Computed values

| compound | symmetry | functional | minimum zinc–arsenic bond distance d<sub>min</sub> [Å] | minimum indium–arsenic bond distance d<sub>min</sub> [Å] | minimum cesium–arsenic bond distance d<sub>min</sub> [Å] |
|---|---|---|---|---|---|
| CsZnInAs2 | C2/m | r2SCAN+rVV10 | 2.53 | 2.64 | 3.65 |